compound  space group  theory  Sc-3d N(EF) per eV per Sc atom  Ga-4s N(EF) per eV per Ga atom  Ga-4p N(EF) per eV per Ga atom  As-4s N(EF) per eV per As atom  As-4p N(EF) per eV per As atom
Sc6GaAs2  P-62m  DFT (r2SCAN)  0.64  0.027  0.11  0.002  0.048